r²SCAN run on B2 NiMn [Pm-3m], (111) surface, Ni termination above Mn finished: work function φ = 4.25 eV
r2SCAN+rVV10 with HSE06 band edges run on monoclinic C9H5CrNO4 [P21/c], Va_O, reduced coordinates (0.45, 0.62, 0.05), position 4e finished: zero-phonon line for hole capture in charge state -1 = 2.32 eV, Franck–Condon relaxation energy on hole trapping by the -1 charge state = 0.51 eV, mean phonon energy of the q → q + 1 hole-capture transition with q = -1 = 84 meV, classical barrier height Eb for nonradiative h⁺ capture at q = -1 = 1.60 eV, peak emission energy Eem for hole capture at charge -1 (if radiative) = 1.81 eV, full width at half maximum of the emission band at room temperature for hole capture at charge -1 = 0.51 eV
r2SCAN+rVV10 run on tetragonal PdCs2I2Br4 [I4/mmm], (112) surface, Br termination above I, from the bulk band edges finished: valence band maximum below the vacuum level = 5.84 eV
r²SCAN run on monoclinic RhScO3 [P21/c], (001) surface, half a plane of O termination above Sc, Sc, 2 O, 2 O, 4 Rh, 2 O, 2 O, Sc, Sc and 4 O finished: perpendicular relaxation of the outermost oxygen atoms away from the slab's central plane = -0.09 angstrom
r²SCAN run on monoclinic Y7LaO12 [C2/c], (110) surface, YO2 termination above O, from the bulk band edges finished: conduction band minimum below the vacuum level = 0.09 eV
r2SCAN+rVV10 run on tetragonal MnBaSbF [P4/nmm], (102) surface, MnF termination above Sb, from the bulk band edges finished: conduction band minimum below the vacuum level = 2.59 eV
r²SCAN run on tetragonal IrCa4 [I41/amd], (001) surface, 2 Ca termination above Ir finished: perpendicular relaxation of the outermost calcium atoms away from the slab's central plane = -0.08 angstrom
r2SCAN+rVV10 with HSE06 band edges run on tetragonal Ga2CaSe4 [I422], Se_Ga (remark: further charges may be stable) finished: luminescence band width at room temperature for capture of an electron by the defect with charge 0 = 0.39 eV
r2SCAN with HSE06 band edges run on SrZn2As2 [P-3m1], interstitial Zn, in the growth that favours it most finished: energy of defect formation with the Fermi level at the gap centre = 2.19 eV
HSE run on GaAlO3 [R32], interstitial O finished: (+/0) level relative to the valence band maximum = 1.34 eV, (+/0) level's depth below the conduction band minimum = 4.69 eV, (0/2-) level relative to the valence band maximum = 3.90 eV, (0/2-) level's depth below the conduction band minimum = 2.13 eV
HSE run on chalcopyrite Ga0.5Al0.5As, H_i finished: (+/-) level relative to the valence band maximum = 0.90 eV, (+/-) level's depth below the conduction band minimum = 1.18 eV
PBE0 run on beta-Si3N4, nearest-neighbor C_N–Ti_Si pair finished: association energy (> 0 is attractive) for (C_N-Ti_Si)^{•} from C_N^{•} + Ti_Si^{×} = -0.27 eV, association energy (> 0 is attractive) for (C_N-Ti_Si)^{×} from C_N^{×} + Ti_Si^{×} = -0.39 eV, association energy (> 0 is attractive) for (C_N-Ti_Si)′ from C_N′ + Ti_Si^{×} = 0.05 eV, association energy (> 0 is attractive) for (C_N-Ti_Si)′′ from C_N′ + Ti_Si′ = -1.18 eV
r²SCAN run on orthorhombic Rh3NdSi2 [Imma], (101) surface, half a plane of Rh termination above 2 Si finished: work function φ = 4.34 eV
r²SCAN run on tetragonal Cd2OS [I-42d], (101) surface, half a plane of Cd termination above S finished: perpendicular relaxation of the outermost cadmium atoms away from the slab's central plane = -0.62 angstrom
r²SCAN run on YRh2Ge2 [I4/mmm], (001) surface, ending in Y over Ge and, on the other side, ending in Ge over 2 Rh finished: average surface energy of the two slab faces = 1.29 J m-2, average of the principal surface stresses (mean of both faces, tension positive) = -0.1 N/m
r2SCAN+U run on Ce2NCl3 [Ibam], (010) surface, ending in Cl over Ce finished: perpendicular relaxation of the outermost chlorine atoms away from the slab's central plane = 0.09 angstrom
r²SCAN run on MoNi3 [Pmmn], (100) surface, ending in MoNi3 over MoNi3 finished: work function φ = 5.07 eV
HSE run on rhombohedral AlZnAsSe [R3m], Si_Al (remark: further charges may be stable) finished: (+/0) level relative to the valence band maximum = 2.40 eV, (+/0) level's depth below the conduction band minimum = 0.02 eV
r2SCAN with HSE06 band edges run on tetragonal Ag2BaO2 [I41/amd], Eu_Ag (remark: further charges may be stable) finished: number of unpaired electrons in the +2 charge state = 6, number of unpaired electrons in the +1 charge state = 7, number of unpaired electrons in the 0 charge state = 8
r2SCAN with HSE06 band edges run on double perovskite TiZnLa2O6, Va_O, reduced coordinates (0.34, 0.22, 0.04), position 4e finished: number of unpaired electrons in the +2 charge state = 0.00, number of unpaired electrons in the +1 charge state = 1, number of unpaired electrons in the 0 charge state = 0.00, number of unpaired electrons in the -1 charge state = 1
r²SCAN run on monoclinic U2Rb2O7 [P21/c], (001) surface, half a plane of O termination above O and O finished: surface energy = 0.62 J m-2
r2SCAN with HSE06 band edges run on triclinic Sn3In4O12 [P1] finished: Fermi-level limit for hole doping measured upward from the top of the valence band = 2.25 eV, n-type doping limit below the CBM = -0.65 eV
r2SCAN+rVV10 with HSE06 band edges run on zinc-blende InAs [F-43m], H_As, at the allowed chemical potentials that minimize its formation energy (remark: further charges may be stable) finished: energy of defect formation with the Fermi level at the gap centre = 2.44 eV
r²SCAN run on MgCu2-type Ni2Y, (111) surface, Ni termination above Y finished: work function φ = 3.61 eV
DD-RSH-CAM run on orthorhombic Ta3N5 [Cmcm], Ge_Ta, Wyck. 8f, x/a = 0, y/b = 0.13, z/c = 0.56 finished: (3+/2+) level relative to the valence band maximum = 1.03 eV, (3+/2+) level's depth below the conduction band minimum = 1.33 eV
r2SCAN+rVV10 with HSE06 band edges run on Mg2ZnTe3 [Cc], N on Te's site, site 4a at 0.38 0.24 0.62, in the growth that favours it most (remark: further charges may be stable) finished: energy of defect formation with the Fermi level at the gap centre = 1.37 eV
r2SCAN+rVV10 run on monoclinic ErNaCl4 [P2/c], (110) surface, Cl termination above Cl finished: perpendicular relaxation of the outermost chlorine atoms away from the slab's central plane = -0.04 angstrom
r2SCAN+rVV10 with HSE06 band edges run on monoclinic Bi2Te3 [C2/m], H_i finished: (+/0) level relative to the valence band maximum = 0.54 eV, (+/0) level's depth below the conduction band minimum = 0.00 eV
r²SCAN run on tetragonal Ge [P43212], (100) surface, Ge termination above Ge, Ge and Ge, from the bulk band edges finished: valence band maximum below the vacuum level = 4.91 eV; vs expt.: Ge (Fd-3m): ionisation energy = 4.74 eV (single crystal, cleaved surface after annealing at 450 K, p-type sample, photoelectric threshold)
r2SCAN with HSE06 band edges run on monoclinic TiLiF5 [C2/c], Mg_Li (remark: further charges may be stable) finished: full width at half maximum of the emission band at room temperature for hole capture at charge 0 = 0.83 eV
r2SCAN+rVV10 run on orthorhombic antiperovskite Sr3SiO, (100) surface, 2 Sr termination above Si, from the bulk band edges finished: conduction band minimum below the vacuum level = 1.35 eV
HSE run on CuAu-ordered Ga0.5Al0.5N [P-4m2], N_Ga finished: (-/2-) level relative to the valence band maximum = 3.84 eV, (-/2-) level's depth below the conduction band minimum = 0.33 eV